Calculated properties

1. tetragonal cadmium diphosphide (space group I4₁22, tetragonal): perturbation theory (r2SCAN) electronic permittivity, as AMSET was given it 10.0
2. tetragonal AgLaOSe (space group P4/nmm, tetragonal): perturbation theory (r2SCAN) electronic permittivity, as AMSET was given it 6.7
3. Ag2BeSnS4 (space group I-42m): perturbation theory (r2SCAN) electronic permittivity, as AMSET was given it 6.7
4. Zn2SnSiAs4 (space group I-4): perturbation theory (r2SCAN) electronic permittivity, as AMSET was given it 12.1
5. rhombohedral molybdenum(IV) selenide (space group R3m, rhombohedral): perturbation theory (r2SCAN) electronic permittivity, as AMSET was given it 13.0
6. stannite InZn₂CuS₄: perturbation theory (r2SCAN) electronic permittivity, as AMSET was given it 6.6
7. tetragonal ordered Ge₀.₅Si₀.₅S₂ (space group I4̄, tetragonal): perturbation theory (r2SCAN) electronic permittivity, as AMSET was given it 5.2
8. monoclinic GaCsSe₃ (space group P2₁/c, monoclinic): perturbation theory (r2SCAN) electronic permittivity, as AMSET was given it 4.6